In<sub>2</sub>AsSb (Pmc2<sub>1</sub>, No. 26), (110) slab, 11.6 Å film by r2SCAN -> electron affinity 4.05 eV